Simulation summary

[MACE-MPA-0 (machine-learned potential)] Au2Ag (I4/mmm, No. 139), Pt at the Ag position, 1 in 9: substitutional energy = 0.2 eV
[HSE06] PdSe2 (Pa-3), Ca substituting for Pd, 1 in 8 (remark: doubtful: it includes the strain energy of another functional's geometry): substitutional energy = -2.7 eV
[r2SCAN+rVV10] HfGeSiN4 (Cm), Ta substituting for Hf (6-fold site), 1 in 4 (remark: doubtful: it includes the strain energy of another functional's geometry): substitutional energy = 2.1 eV
[r2SCAN+rVV10] α-WO3 (P4/ncc, No. 130), Pd at the W position, 1 in 8 (remark: doubtful: it includes the strain energy of another functional's geometry): substitutional energy = 11.6 eV
[HSE06] Fe4CoB2Si (Fmmm, No. 69), Ga at the B position, 1 in 8 (remark: doubtful: it includes the strain energy of another functional's geometry): substitutional energy = 1.1 eV
[rev-vdW-DF2] LaPdIn4Ga2 (P4/mmm, No. 123), Cd at the In position, 1 in 16 (remark: doubtful: it includes the strain energy of another functional's geometry): substitutional energy = 0.0 eV
[PET-MAD-S 1.6 (machine-learned potential)] Pt2S3 (C2/m), P substituting for S (site 3 of 3), 1 in 18 (remark: doubtful: it includes the strain energy of another functional's geometry): substitutional energy = 0.1 eV
[PBEsol] TiRh3 (P63/mmc), Au substituting for Rh, 1 in 18: substitutional energy = 0.3 eV
[HSE06] Ti3Nb2Ge3 (P6_3/mcm, No. 193), Ta at the Ti position, 1 in 12 (remark: doubtful: it includes the strain energy of another functional's geometry): substitutional energy = 0.7 eV
[HSE06] VRuCoSi3 (R3m, No. 160), Pt at the Ru position, 1 in 4: substitutional energy = -0.7 eV
[OFR2] Hf2Ge (I4/mcm, No. 140), Ru at the Hf position, 1 in 16 (remark: doubtful: it includes the strain energy of another functional's geometry): substitutional energy = 1.3 eV
[PBEsol] Rh3Co (P63/mmc), Pt substituting for Rh, 1 in 18 (remark: doubtful: two programs disagree under PBEsol): substitutional energy = -0.2 eV
[PET-MAD-S 1.6 (machine-learned potential)] Ti4CP2N (P-3m1, No. 164), S at the P position, 1 in 8: substitutional energy = -0.9 eV
[r2SCAN] Fe2Si (P-3m1), Bi substituting for Si, 1 in 12: substitutional energy = 4.2 eV
[PBEsol] ordered Ta1.5Nb1.5WC2 (P3m1, No. 156), B at the C position (next to 3 Nb and 3 W), 1 in 16: substitutional energy = 0.2 eV
[BEEF-vdW] CsCdZn3As3 (Pmm2), Ga substituting for Zn (site 2 of 3), 1 in 12 (remark: doubtful): substitutional energy = 0.2 eV